WCu₅PtNi (space group No. 107) | r²SCAN | density of states within about 0.4 eV of the Fermi energy 0.751 states/eV per atom
Fe₄Pt₃Ni₇ (space group No. 123) | r²SCAN | density of states within about 0.4 eV of the Fermi energy 0.861 states/eV per atom | degree of spin polarisation around EF -58.71 % | largest local spin magnetic moment μ_spin 2.976 μ_B
Pt₃Al (space group No. 221) | LAK | density of states within about 0.4 eV of the Fermi energy 0.566 states/eV per atom
WTiO4 (space group P21) | GGA-PBEsol | density of states within about 0.4 eV of the Fermi energy 0.386 states/eV per atom | G_Hill 109.2 GPa | Young's modulus (Voigt–Reuss–Hill average) 286.3 GPa | isotropic Poisson ratio (VRH) 0.311 | vL (polycrystal) 6.906 km/s | polycrystalline shear wave velocity 3.619 km/s
SrAgAl₅Ga (space group No. 99) | HSE06 | density of states within about 0.4 eV of the Fermi energy 0.234 states/eV per atom | mixing energy relative to SrAgAl₆ and SrAgGa₆ in the P4/mmm structure -36.99 meV/atom
TaMo₃Se₆Te₂ (space group No. 187), substitutional In on the Mo site (site 2 of 2), x_In = 16.7% | rMS-RPBEl | density of states within about 0.4 eV of the Fermi energy 0.341 states/eV per atom
NiCu₂In (space group No. 123), neutral Ni-on-Cu antisite, 32-atom supercell | HSE06 | density of states within about 0.4 eV of the Fermi energy 0.344 states/eV per atom
ZrIrSn (space group No. 190), substitutional Cd on the Sn site, 1 out of 12 | HISS | density of states within about 0.4 eV of the Fermi energy 0.241 states/eV per atom
Au₁₂CuIn₃ (space group No. 123), substitutional Ga on the In site (site 1 of 2), 1 out of 6 | r²SCAN+SOC | density of states within about 0.4 eV of the Fermi energy 0.319 states/eV per atom
Ta₂PtAl₃ (space group No. 166), neutral N interstitial, 24-atom supercell | vdW-DF3-opt1 | density of states within about 0.4 eV of the Fermi energy 0.388 states/eV per atom
La₃Pt₃InGaSn (space group No. 6) | r²SCAN | density of states within about 0.4 eV of the Fermi energy 0.545 states/eV per atom | G_Hill 38.07 GPa | Young's modulus (Voigt–Reuss–Hill average) 101.0 GPa | mixing energy relative to La₃Pt₃InSn₂ and La₃Pt₃InGa₂ in the Amm2 structure 1.145 meV/atom | isotropic Poisson ratio (VRH) 0.326 | vL (polycrystal) 3.770 km/s
ScCoSn₄ (space group No. 69) | r²SCAN | density of states within about 0.4 eV of the Fermi energy 0.485 states/eV per atom